formula	space group	system	method	remark	result
Hf$_2$STe$_3$	C2/m	-	r2SCAN+D3(BJ)	-	average spacing between adjacent layers 6.977 angstrom
Ca$_2$Ru$_3$O$_8$	C2/m	-	r2SCAN	-	volume per atom 12.4 Å³/atom
IrCo(11$\bar{2}$0) surface	P$\bar{6}$m2	4.0 Å slab	r2SCAN+rVV10	doubtful: the cell isn't fully relaxed	work function 4.87 eV
Pd4Ag	R-3m	(10-11) surface, 4.8 Å film	PBEsol	doubtful	DOS near E$_F$ (about ±0.2 eV) 1.679 states/eV per atom
SrPtGa$_3$	Cmcm	-	HSEsol	-	calculated energy gap 0.00 eV
Ga$_4$AlP$_2$Sb$_3$	Cm	Se incorporated on the P sublattice (next to 1 Al and 3 Ga), 1 of 6 replaced	TM	doubtful: it includes the strain energy of another functional's geometry	substitutional energy 0.05 eV
Ti$_2$CrRh(110) surface	P4/mmm	8.5 Å slab	LDA	doubtful	work function 4.71 eV
Au$_6$Ag$_2$Ge	Cmmm	-	r2SCAN	-	volume per atom 17.9 Å³/atom